Simulation summary

DFT (r2SCAN) gives monoclinic LaPd2F8 [C2/m, #12] a mh* along c of 6.9 m_0 and a hole effective mass perpendicular to the bc plane of 48 m_0.
r²SCAN+U predicts that rhombohedral PbFe2O(BO3)2 [R32, #155] has an effective hole mass parallel to the ab plane of 4.1 m_0 and a mh* along c of 12 m_0.